First-principles data

formula & case & method & remark & C_Q(¹⁷O) [MHz] \\
\hline
amorphous InGaZnO4 (a-InGaZnO4) & O atom (bonded to 2 In and 2 Zn; 3.27 Å from the defect) at an O vacancy (charge +2; the missing O was bonded to 2 In, 1 Ga and 1 Zn; nearest metals Ga at 2.1 Å, In at 2.4 Å, Zn at 2.6 Å, In at 2.8 Å and Zn at 3.2 Å) & HSE06 on r2SCAN geometries & such values missed their lab check; a learned potential made the glass; includes a lasting rearrangement of the glass & 2.18 \\